| crystal | space group | system | theory | remark | result |
|---|---|---|---|---|---|
| VIrGe | F-43m, No. 216 | - | DFT-HSE06 | - | net magnetic moment μ 0.00 Bohr magnetons per atom |
| CaWB4 | Pbam | - | DFT-r2SCAN | - | bulk elastic modulus 206 GPa |
| HfVSi | P4/nmm, No. 129 | - | DFT-r2SCAN | - | net magnetic moment μ 0.00 Bohr magnetons per atom |
| BaHf2SnS6 | Pmn21, No. 31 | - | HSEsol | without LO-TO splitting | top zone-centre optical mode 351 cm-1 |
| FeAl3N4 | P63mc | - | DFT-r2SCAN | - | bulk elastic modulus 202 GPa |
| BaCaSi | F-43m | temperature: 300 | r2SCAN+rVV10 | - | r2SCAN BTE lattice thermal conductivity along c at 300 K 3.78 W/(m·K) |
| Y2AlGe2 | Immm, No. 71 | - | DFT-r2SCAN | - | ΔEf -0.82 eV atom⁻¹ |
| MgTaN2 | I41/amd, No. 141 | - | DFT-r2SCAN | - | atomic volume 10.2 Å^3/atom |
| HfNbP | Pnma, No. 62 | - | DFT-r2SCAN | - | ρ 10.00 g cm⁻³; ΔE vs. competing phases -86 meV/atom; crystal binding energy relative to isolated atoms 6.52 eV atom⁻¹; N(EF) 0.45 per eV per atom |
| Ti4Ag9C3 | R-3m, No. 166 | - | DFT-r2SCAN | - | net magnetic moment μ 0.00 Bohr magnetons per atom |
| TlAs2O6 | P-31m, No. 162 | - | r2SCAN+rVV10 | - | bulk elastic modulus 128 GPa |
| TaW3N | P4/nmm, No. 129 | - | DFT-r2SCAN | - | ρ 17.94 g cm⁻³; ΔE vs. competing phases 55 meV/atom; crystal binding energy relative to isolated atoms 7.82 eV atom⁻¹; N(EF) 0.20 per eV per atom |
| KNaIn2O4 | R-3m | wavelength: 248, thickness: 2000, diameter: 50, bias: 3, gap: HSE06, bands: semilocal, hole mobility: 1 | AMSET (on r2SCAN's bands) | with an input set by hand | electron mobility in the photodiode 127.2 cm² V⁻¹ s⁻¹ |
| Ho2Fe3Si5 | P4/mnc, No. 128 | - | DFT-r2SCAN | - | ΔEf -0.57 eV atom⁻¹ |
| ordered Zn6Ga0.5Al1.5Sb4Te5 | P1, No. 1 | - | r2SCAN+rVV10 | - | atomic volume 29.2 Å^3/atom |
| WCl2F | Cmcm | - | r2SCAN+U+rVV10 | - | ρ 5.04 g cm⁻³; ΔE vs. competing phases 96 meV/atom |